cubic BN (boron nitride) (space group F-43m), B-site Mg adjacent to B-site Mg (Mg(B)–Mg(B)), charge 0, spin 1, about C2v symmetry, nucleus: N with 2 B at 1.46 to 1.47 Å and 2 Mg at 1.86 Å, with the most spin | HSE06 hybrid DFT (remark: probably depends on the cell's size) | principal ¹⁴N hyperfine value (smallest in size): -4.67 MHz | principal ¹⁴N hyperfine value (middle in size): -5.70 MHz | principal ¹⁴N hyperfine value (largest in size): 37.6 MHz | core-polarization part of the isotropic ¹⁴N hyperfine coupling: -14.9 MHz